scheelite-type BaWO4 in I41/a
functional: G0W0 from r2SCAN
computed Eg^G₀W₀: 7.33 eV

Ba2InTaO6 in Fm-3m
functional: G0W0 from r2SCAN
computed Eg^G₀W₀: 6.42 eV